formula; theory; remark; barrier height for holes going from the film to the substrate [eV]; barrier height for electrons going from the substrate to the film [eV]
monoclinic Bi2Se3O10(11-1) grown on B3 AlSb(110); r2SCAN+rVV10 with HSE06 band edges; -; -3.01; 0.124
cubic NaCl(100) grown on tetragonal AgAuF4(100); r2SCAN+rVV10 with HSE06 band edges; -; -0.235; 4.15
P212121 GeF2(100) on Pca21 ZrO2(100); r2SCAN+rVV10 with HSE06 band edges; -; 1.66; 1.30
orthorhombic Ba2ZnAs2(110) grown on rhombohedral NaHF2(01-12); r2SCAN+rVV10 with HSE06 band edges; -; 7.34; -0.955
cubic ZnSe(110) grown on cubic LiBr(100); r2SCAN+rVV10 with HSE06 band edges; -; 1.39; -2.40
P-3m1 Sm2O2S(0001) on Fd-3m Ge(111); r2SCAN+rVV10 with HSE06 band edges; 4f levels left out; -3.00; 0.260
SiO2(100) [P43212] grown on NaCl-type NaI(100), fit 3; r2SCAN+rVV10 with HSE06 band edges; -; -4.57; -1.45
zinc-blende BN(110) grown on cubic Y2O3(110); r2SCAN+rVV10 with HSE06 band edges; -; 1.14; 1.25
tetragonal ThOSe(001) grown on tetragonal CuInSe2(110); r2SCAN+rVV10 with HSE06 band edges; -; -0.727; -0.157
orthorhombic MoO3(100) grown on cubic CdTe(110); r2SCAN+rVV10 with HSE06 band edges; -; -3.24; -1.33
cubic MgAl2O4(110) grown on orthorhombic NiFe2O4(010) [spinel (110)], fit 2; r2SCAN+rVV10 with HSE06 band edges; -; -1.50; 3.26
rhombohedral Ga2O3(0001) grown on orthorhombic RuP2(010); r2SCAN+rVV10 with HSE06 band edges; -; -3.46; 0.124